First-principles data

Within hybrid DFT (HSE06), LaAgNiZn (R3m) is found to have a K0 of 72 GPa.

Within DFT-PBEsol, W₂IrRh₅ (Amm2) is found to have a K0 of 332 GPa.

ordered Zr₀.₂₅Ti₀.₇₅AuAl (C2/m) was studied in PET-OMat-S (machine-learned potential), where its K0 equals 121 GPa.

Au₂SiS₃ (Cc) was studied in DFT-PBEsol, where its K0 equals 20 GPa.

Within PET-OMat-S (machine-learned potential), AuIrTe₂ (R-3m) is found to have a K0 of 79 GPa.

Within DFT (LDA), Zn₂Ge (Fm-3m) is found to have a K0 of 80 GPa.

In₃As₂S (P-3m1) was studied in SevenNet-l3i5 (machine-learned potential), where its K0 equals 54 GPa.

BaLa2YRu (P4/mmm) was studied in MACE-MPA-0 (machine-learned potential), where its K0 equals 43 GPa.

CrNi₅ (F-43m) was studied in DFT-PBEsol (remark: not the ground state), where its K0 equals 193 GPa.

Within hybrid DFT (HSE06), SrCa₄Mg (P4/mmm) is found to have a K0 of 17 GPa.

PtZn2Al (P4/mmm) was studied in MACE-MPA-0 (machine-learned potential), where its K0 equals 136 GPa.

Within hybrid DFT (HSE06), NbPt₂Cu (Pmmm) is found to have a K0 of 236 GPa.

Ru₃HgSiGe (I4/mmm) was studied in PET-OMat-S (machine-learned potential), where its K0 equals 181 GPa.

Within DFT-PBEsol, K₃Na₃O₂S (Cm) is found to have a K0 of 21 GPa.

AuHg₂BSe₂S₂ (Pmn2₁) was studied in DFT (r2SCAN), where its K0 equals 49 GPa.

rock-salt SrS (Fm-3m) was studied in DFT-PBEsol, where its K0 equals 53 GPa. As measured, SrS (Fm-3m) has a bulk modulus of 58 GPa.

LiAgGa2Te4 (I-42m) was studied in PET-OMAD-S+D3(BJ) (machine-learned potential), where its K0 equals 42 GPa.

PdSi₂P₃ (Imm2) was studied in MACE-MPA-0 (machine-learned potential), where its K0 equals 111 GPa.

Within SevenNet-0 (machine-learned potential), SrPbNb₂O₈ (C2/m) is found to have a K0 of 43 GPa.

Within PET-OMat-S (machine-learned potential), CsMgAuS2 (Cmme) is found to have a K0 of 19 GPa.

Within DFT-PBEsol, Ti₄BN₃ (R-3m) is found to have a K0 of 268 GPa.

ordered CdCl₁.₅Br₀.₅ (Pmm2) was studied in HSE06+D3(BJ), where its K0 equals 24 GPa.

La₂Au₃Ag (Pmm2) was studied in MACE-MPA-0 (machine-learned potential), where its K0 equals 65 GPa.

Within PET-MAD-S 1.6 (machine-learned potential), Sc₃Hf₂ZrIr₆ (C2/m) is found to have a K0 of 168 GPa.

Within PET-MAD-S 1.6 (machine-learned potential), Cs₂SrSn₂SeS₃ (Cm) is found to have a K0 of 21 GPa.

LaScPt2Ga2 (P-3m1) was studied in PET-MAD-S 1.6 (machine-learned potential), where its K0 equals 94 GPa.

Within PET-OMAD-S (machine-learned potential), Sc₄Pb₃Ge (Cm) is found to have a K0 of 70 GPa.

Ca₂SbBr (R-3m) was studied in PET-OMAD-S (machine-learned potential), where its K0 equals 27 GPa.

Within MACE-MPA-0+D3(BJ) (machine-learned potential), BiSbTe₂Br₂ (Pm) is found to have a K0 of 24 GPa.

Within DFT-PBEsol, ordered In₀.₆Al₀.₄As₀.₆P₀.₄ (R3m) is found to have a K0 of 66 GPa.

Within DFT-PBEsol, Hf₄Pt₃NiGe₄ (R3m) is found to have a K0 of 161 GPa.

W4CuAgAl6 (C2/m) was studied in hybrid DFT (HSE06), where its K0 equals 159 GPa.